Computed values

zinc blende Al$_{0.75}$Sc$_{0.25}$N co-doped with 2.08% Ca and 2.08% Si on the cation sites, zero external stress, random alloy modelled by one Al$_{34}$Sc$_{12}$SiCaN$_{48}$ SQS by HSE06 on r2SCAN+rVV10 geometries (remark: not checked against measurements) => E$_{VBM}$ − E$_{VBM}$(wurtzite), aligned at the anions 0.31 eV, conduction band edge position relative to the wurtzite conduction band edge, aligned at the anions -0.86 eV